DFT results

formula & symmetry & method & lowest optical phonon at the zone centre (negative if imaginary) [cm⁻¹] \\
\hline
CdBiSb & P3m1 & PET-OMat-S (machine-learned potential) & 61.12 \\
Ge4Ir2LaSr & Amm2, no. 38 & PET-OMAD-S (machine-learned potential) & 24.81 \\